DFT results

According to r²SCAN, WC-type CrC has a heat of formation of 0.09 eV/atom.
At the PBEsol level, SmHg2Ga2 in I4/mmm, #139 shows a heat of formation of -0.42 eV/atom.
At the PBE level, SrPtAl2Si in I4mm, #107 shows a heat of formation of -0.77 eV/atom.
According to PBE, GdCu3 in Cmcm has a heat of formation of -0.20 eV/atom.
At the r²SCAN level, Ba3LaFe4O12 in R-3 shows a heat of formation of -2.37 eV/atom.
At the r²SCAN level, Na2Mn2OS2 in I4/mmm, #139 shows a heat of formation of -1.43 eV/atom.
According to r²SCANh, AgAl3S5 in P1, #1 has a heat of formation of -1.12 eV/atom.
At the r²SCAN level, Ca3Cu2Al7 in R-3m, #166 shows a heat of formation of -0.36 eV/atom.
According to PBE, KLuF4 in I4_1/a, #88 has a heat of formation of -3.58 eV/atom.
At the PBEsol level, YPdGa2 in Cmcm, #63 shows a heat of formation of -0.86 eV/atom.
According to r²SCAN, Cs3K2Os2O11 in P1, #1 has a heat of formation of -1.45 eV/atom.
At the PBE level, Tl2SiBr6 in Fm-3m, #225 shows a heat of formation of -0.74 eV/atom.
At the r²SCAN level, Ca2ScAlO5 in Cc, #9 shows a heat of formation of -3.42 eV/atom.
According to PBE, Co2CrSi in I4/mmm, #139 has a heat of formation of -0.31 eV/atom.
According to r²SCAN, V4CP3 in P6_3/mmc, #194 has a heat of formation of -0.85 eV/atom.
At the r²SCAN level, BaMg2In2N4 in C2/m shows a heat of formation of -0.58 eV/atom.
According to r²SCAN, MnRuF5 in C2/c, #15 has a heat of formation of -2.28 eV/atom.
At the r²SCAN level, Li8B2O7 in P2, #3 shows a heat of formation of -2.17 eV/atom.
At the HSE06 level, NaBaAs in P6_3/mmc, #194 shows a heat of formation of -0.94 eV/atom.
At the r²SCAN+U level, Fe2OCl2 in I4/mmm, #139 shows a heat of formation of -1.24 eV/atom.
According to r²SCAN, ZnTiF6 in R-3 (no spin) has a heat of formation of -3.29 eV/atom.
At the r²SCAN level, BaFeI4 in I-42m shows a heat of formation of -1.19 eV/atom.
According to r²SCAN+rVV10, Cs2Mo3As3 in P-6m2, #187 has a heat of formation of -0.44 eV/atom.
At the PBE level, LiNiH3 in Pm-3m shows a heat of formation of -0.25 eV/atom.
According to r²SCAN+D4, CH2PN in Cm has a heat of formation of 0.25 eV/atom.
At the r²SCAN level, Cs4K2(O2)3 in Immm, #71 shows a heat of formation of -1.14 eV/atom.
At the r²SCAN+U level, Cs3Co3FeO8 in P-4, #81 shows a heat of formation of -1.41 eV/atom.
At the r²SCAN level, ordered W0.25Mo0.75O3 in Cm, #8 shows a heat of formation of -2.09 eV/atom.
According to r²SCAN, Dy2Ga7Ge5 in P1, #1 has a heat of formation of -0.29 eV/atom.
According to HSE06, ordered K0.5Li0.5BO2 in P2_1, #4 has a heat of formation of -2.34 eV/atom.
At the r²SCAN level, Li2PtF6 in P42/mnm shows a heat of formation of -2.35 eV/atom.
At the r²SCAN level, BaC6 in P6_3/mmc, #194 shows a heat of formation of -0.14 eV/atom.